DFT results

Formula & Space group & System & Method & Largest long-lived d-shell local moment in the paramagnetic state [Bohr magnetons] & max. instantaneous d moment [Bohr magnetons] & Quasiparticle mass renormalization \\
\hline
PtMn$_{7}$ & No. 187 & keeping the PtNi$_{7}$ lattice & PBEsol+DMFT & 0.891 & 2.280 & 1.716 \\
CoCu4Al2 & R-3m & - & PBEsol+DMFT & 0.288 & 1.369 & 1.340 \\